First-principles data

[PBEsol+U] Na2NiO2 (Immm), neutral Na on the Ni site (Na_Ni), periodic cell with 35 atoms: total magnetic moment per cell = 1 Bohr magnetons, largest atomic spin magnetic moment = 0.232 Bohr magnetons